First-principles data

Cl$_{4}$La$_{4}$SSe$_{3}$ [Pm], (001)-plane biaxial strain: -1.2%; DFT-PBEsol (remark: doubtful); static dielectric constant: 17.9